Crystal  System  Theory  Remark  Result
AlEt3 adsorbed on hydroxylated monoclinic ZrO2(-111), with 4.5 bridging OH per nm²  undissociated, 0.75 molecules/nm²  ωB97M-V//r2SCAN+rVV10  not checked against measurements; counts from the monomer, though the vapour can be largely dimers; a bond of the surface opens  E_slab+ads − E_slab − E_ads,free -2.29 eV
SiH3(NiPr2) adsorbed on bare α-Al2O3(0001)  coverage 0.73 per nm², intact  HSE06-D3//r2SCAN+rVV10  not checked against measurements; at best metastable, as a reacted form is lower in r2SCAN+rVV10  E_slab+ads − E_slab − E_ads,free -2.12 eV
Mo(110) with adsorbed Mo(CO)6  -  optB88-vdW//rev-vdW-DF2  the same calculation in rev-vdW-DF2 missed its lab check  chemisorption or physisorption energy (negative if bound) -4.40 eV; formation energy ΔE_f with respect to solid molybdenum and gaseous CH4, H2O and H2 6.32 eV
NH3 on pristine TiN(111) with an outermost Ti layer  undissociated, 1.08 molecules/nm²  rev-vdW-DF2  the same calculation in r2SCAN+rVV10 missed its lab check  E_slab+ads − E_slab − E_ads,free -1.12 eV
SiCl3 adsorbed on the α-cristobalite SiO2 (101) surface (4.9 single silanols nm⁻²)  undissociated, 0.61 molecules/nm²  RPBE-D3//r2SCAN+rVV10  the same calculation in r2SCAN+rVV10 missed its lab check  E_slab+ads − E_slab − E_ads,free -0.39 eV
RuCp2 adsorbed on bare β-Si3N4(0001)  undissociated, 0.67 molecules/nm²  RPBE-D3//r2SCAN+rVV10  not checked against measurements; partly dissociated, with a bond stretched by over 18%; the surface is metastable, as it has a lower form  E_slab+ads − E_slab − E_ads,free -2.21 eV
NH3 adsorbed on the Si/Ti-terminated Ti5Si3(0001) surface  -  r2SCAN+rVV10//rev-vdW-DF2  the same calculation in rev-vdW-DF2 missed its lab check; run without spin, with rev-vdW-DF2's change with spin added; the program warned about an electronic state  chemisorption or physisorption energy (negative if bound) -1.37 eV
CH3CCH on Si-terminated Mo5Si3(110)  -  RPBE//rev-vdW-DF2  the same calculation in rev-vdW-DF2 missed its lab check  chemisorption or physisorption energy (negative if bound) -1.80 eV; formation energy referenced to gas-phase CH4 and H2 3.17 eV